sodium yttrium tetrafluoride (NaYF4) (P4/mmm, no. 123)
functional: r2SCAN
calculated density: 3.99 g cm⁻³
energy above the lowest-energy combination of other phases: 19 meV per atom
cohesive energy Ec: 5.44 eV atom⁻¹
experimental value: NaYF4 (β, fluorite structure, Fm-3m): density = 3.87 g/cm³ (298 K)

Mg2AsI (R-3m, no. 166)
functional: r2SCAN
calculated density: 3.85 g cm⁻³
energy above the lowest-energy combination of other phases: 24 meV per atom
cohesive energy Ec: 2.82 eV atom⁻¹

BiSeI (Cmc21)
functional: r2SCAN+rVV10
calculated density: 6.38 g cm⁻³
energy above the lowest-energy combination of other phases: 30 meV per atom
cohesive energy Ec: 2.70 eV atom⁻¹
experimental value: BiSeI (Pnma): density = 7.16 g/cm³ (298 K, X-ray)

Pa3Ir3Sb4 (I-43d)
functional: r2SCAN+rVV10
calculated density: 13.15 g cm⁻³
energy above the lowest-energy combination of other phases: -161 meV per atom
cohesive energy Ec: 6.35 eV atom⁻¹

zinc selenogallate (ZnGa2Se4) (P-42m, no. 111)
functional: r2SCAN+rVV10
calculated density: 5.24 g cm⁻³
energy above the lowest-energy combination of other phases: 7 meV per atom
cohesive energy Ec: 3.40 eV atom⁻¹
experimental value: ZnGa2Se4 (defect chalcopyrite, I-4): density = 5.21 g/cm³ (structure uncertain)

La2Cu (Cmcm, no. 63)
functional: r2SCAN
calculated density: 6.28 g cm⁻³
energy above the lowest-energy combination of other phases: 28 meV per atom
cohesive energy Ec: 4.01 eV atom⁻¹
density of states at the Fermi level: 0.88 per eV per atom

LiNiAs (Pnma, no. 62)
functional: r2SCAN
calculated density: 5.62 g cm⁻³
cohesive energy Ec: 3.62 eV atom⁻¹
density of states at the Fermi level: 0.469 per eV per atom

SiAsH (Cmc21)
functional: r2SCAN+rVV10
calculated density: 3.28 g cm⁻³
energy above the lowest-energy combination of other phases: 8 meV per atom
cohesive energy Ec: 3.47 eV atom⁻¹

Cs3SbSe4 (I-43m, no. 217)
functional: r2SCAN+rVV10
calculated density: 4.38 g cm⁻³
energy above the lowest-energy combination of other phases: 42 meV per atom
cohesive energy Ec: 3.04 eV atom⁻¹

Ir3PtBe4 (Im-3m)
functional: r2SCAN
calculated density: 15.38 g cm⁻³
energy above the lowest-energy combination of other phases: 5 meV per atom
cohesive energy Ec: 5.94 eV atom⁻¹
density of states at the Fermi level: 0.50 per eV per atom

CaV2O6 (C2/m)
functional: r2SCAN+rVV10
calculated density: 3.64 g cm⁻³
energy above the lowest-energy combination of other phases: -12 meV per atom
cohesive energy Ec: 6.09 eV atom⁻¹

ZrCo2Ge2 (I4/mmm, no. 139)
functional: r2SCAN
calculated density: 8.13 g cm⁻³
energy above the lowest-energy combination of other phases: 44 meV per atom
cohesive energy Ec: 5.00 eV atom⁻¹
density of states at the Fermi level: 0.45 per eV per atom